DFT results

Ta2Nb4PtAl (Pmmm), (021) surface
functional: r2SCAN
work function: 4.22 eV

Cu2BeGeS4 (I-4, no. 82), temperature: 300, mass of: Be, mass: 65.4
functional: Boltzmann equation in r²SCAN, with Be's mass set to 65.4
share of the lattice thermal conductivity that is tunnelling between modes at 300 K by the Boltzmann equation in r2SCAN, with one element's mass changed: 1.53 %
share of the heat-carrying phonons' scattering that is by four-phonon collisions at 300 K by the Boltzmann equation in r2SCAN, with one element's mass changed: 10.0 %
free path beyond which half of the heat is carried at 300 K by the Boltzmann equation in r2SCAN, with one element's mass changed: 166.6 nm
lattice thermal conductivity along a at 300 K by the Boltzmann equation in r2SCAN, with one element's mass changed: 9.86 W/(m K)
lattice thermal conductivity along b at 300 K by the Boltzmann equation in r2SCAN, with one element's mass changed: 9.86 W/(m K)
lattice thermal conductivity along c at 300 K by the Boltzmann equation in r2SCAN, with one element's mass changed: 10.25 W/(m K)

CaTh3P4 (calcium thorium phosphide) (Pm-3m, no. 221)
functional: r2SCAN
width of the clear window above the lowest plasmon: 0.00 eV
width of the hyperbolic range of photon energy: 0.00 eV
chroma C*: 4
lightness L*: 61
redness a*: -3
yellowness b*: -4

LaThGe2MoN7 (Cmm2, no. 35)
functional: HSE06
formation energy: -0.75 eV/atom

MgCdZn2Te4 (magnesium cadmium zinc telluride) (Pm, no. 6), carriers: both
functional: HSE06
electron mass in HSE06, in the lightest direction: 0.13 mₑ
electron mass in HSE06, in the heaviest direction: 0.17 mₑ
assured density-of-states mass of the electrons in HSE06: 0.14 mₑ
complexity factor of the electrons in HSE06: 0.9
assured complexity factor of the electrons in HSE06: 0.9
least vertical distance from the electrons' band to the next, near its edge, in HSE06: 0.82 eV

Be2Fe2GeSiO8 (R3, no. 146)
functional: r²SCAN+U
formation energy: -2.36 eV/atom

Mn2HF3 (P2/m, no. 10)
functional: r²SCAN+U
density: 3.76 g/cm³
energy above competing phases: 28 meV/atom

Cs4K2Ti2O7 (cesium potassium titanium oxide) (P21/c, no. 14)
functional: r2SCAN
formation energy: -2.40 eV/atom

In6Ga4Te25 (indium gallium telluride) (P4/m, no. 83)
functional: r²SCAN+rVV10
theoretical Kane energy of the transition across the least direct gap: 1.09 eV

NaCoGeO4 (P2/m)
functional: r2SCAN
net magnetic moment: 0.00 μB/atom

MnFeSi2 (manganese iron silicide) (P21, no. 4), (10-1) surface
functional: r2SCAN
work function: 4.98 eV

Na2PtO2 (sodium platinum oxide) (Immm, no. 71), temperature: 300
functional: HSE06
lattice thermal conductivity along c at 300 K by the Boltzmann equation in HSE06: 7.12 W/(m K)

BePdSe2 (P-4m2), (001) surface
functional: r2SCAN
remark: may be polar
surface energy: 0.78 J/m2

MgMn4Be10As10 (magnesium manganese beryllium arsenide) (C2/m, no. 12)
functional: r2SCAN
largest atomic moment: 4.36 μB
magnetisation: 0.00 T
lead of parallel spins over the best other order: -38 meV per magnetic atom

CuAlSeS (I212121, no. 24)
functional: r2SCAN
formation energy: -0.85 eV/atom

Pd5TlAs (palladium thallium arsenide) (P4/mmm, no. 123), (111) surface
functional: r2SCAN
surface energy: 1.28 J/m2